{"compound": "otherwise clean (110)-oriented AlSb surface", "system": "reaction C(CH3)3* → H* + CH2C(CH3)2(g) (β-hydride elimination; the group's β H atom goes to a surface Sb atom that is bonded to its site) at two bonded surface atoms (Al-C(CH3)3 and bare Sb), surface cell area 1.61 nm²", "method": "transition-state theory on HSE06-D3(BJ)//r²SCAN+rVV10", "remark": "not checked against measurements; a lower path may exist", "common logarithm of the reaction rate constant over the barrier (s⁻¹) at T = 400 °C": 0.6, "common logarithm of the reaction rate constant over the barrier (s⁻¹) at T = 550 °C": 2.9, "common logarithm of the reaction rate constant over the barrier (s⁻¹) at T = 700 °C": 4.5}